First-principles data

When SbS [C2/c] is calculated with PBEsol, the shear elastic modulus is 7 GPa and the elastic modulus is 17 GPa.